Within r2SCAN+rVV10, Ba2SnTe4 [P21/c] is found to have an energy separation ΔE to the next valence band of 0.16 eV.
Be2Ge2AsP3 [#5] was studied in r²SCAN, where its energy separation ΔE to the next valence band equals 0.02 eV.
Within r2SCAN+rVV10, Sr3Y2UP6 [#12] is found to have an energy separation ΔE to the next valence band of 0.01 eV.
cesium hexahydroperoxostannate (Cs2SnO12H6) [#147] was studied in r2SCAN+rVV10, where its energy separation ΔE to the next valence band equals 0.00 eV.
Within r2SCAN+rVV10, Ca4O3(OH)2 [#164] is found to have an energy separation ΔE to the next valence band of 0.00 eV.
Within r2SCAN+rVV10, K2TlAuCl6 [#2] is found to have an energy separation ΔE to the next valence band of 1.02 eV.
KTlAg2I4 [I222] was studied in r2SCAN+rVV10, where its energy separation ΔE to the next valence band equals 0.46 eV.
Fr4K2BiSb [P-6m2] was studied in r2SCAN+rVV10, where its energy separation ΔE to the next valence band equals 0.00 eV.
Within r2SCAN+rVV10, NaPmMgBr6 [#163] is found to have an energy separation ΔE to the next valence band of 0.03 eV.
YMg2MnH8 [#164] was studied in r²SCAN, where its energy separation ΔE to the next valence band equals 0.01 eV.
Within r²SCAN, K2ZrGe2O6 [#12] is found to have an energy separation ΔE to the next valence band of 0.93 eV.
Within r²SCAN, RbNaPtH6 [P312] is found to have an energy separation ΔE to the next valence band of 0.00 eV.